Crystal & Space group & Theory & Remark & Electron band mass [m_e] \\
\hline
Ba4PI2Br3 & Cm & EV93 & doubtful & 0.63 \\